Computed values

transition-state theory on rev-vdW-DF2//r2SCAN+rVV10 predicts that the reaction O-H* + Mo(NtBu)2(NMe2)2 → O-Mo(NtBu)2(NMe2)* + HNMe2 (Mo(NtBu)2(NMe2)2 = bis(tert-butylimido)bis(dimethylamido)molybdenum) at a full inhibitor layer of acetic acid (bound by AcOH + OH* → C2H3O2* + H2O; 3.4 per nm²) on a-SiO2 (4.1 OH/nm²) (surface cell area 1.45 nm², p = 10 Pa) (remark: not checked against measurements; an unconfirmed saddle; one patch of a glass that a learned potential made; the slab has a lower form; with estimated vibrations) has an Arrhenius Ea of the reaction from the adsorbed state at 250 °C of 0.63 eV, a log10[k(250 °C)/s⁻¹] for the adsorbed precursor state reacting of 5.4 and a log10 γ (γ = reaction probability per collision) at 250 °C of -11.0.
transition-state theory on rev-vdW-DF2//r2SCAN+rVV10 gives the reaction N-H* + HfCl4 → N-HfCl3* + HCl at a full inhibitor layer of 2,2,6,6-tetramethyl-3,5-heptanedione (enol) (bound by Hthd + NH2* → C11H19O2* + NH3; 1.7 per nm²) on a-Si3N4 slab terminated by NH2 (4.3 nm⁻²) and NH (4.3 nm⁻²) (surface cell area 1.16 nm², p = 10 Pa) (remark: not checked against measurements; a higher saddle may lie on the way; its edge-sharing tetrahedra may be unusually reactive; one patch of a glass that a learned potential made; the slab has a lower form; with estimated vibrations) an Arrhenius Ea of the reaction from the adsorbed state at 250 °C of 2.68 eV, a log10[k(250 °C)/s⁻¹] for the adsorbed precursor state reacting of -15.1 and a log10 γ (γ = reaction probability per collision) at 250 °C of -29.1.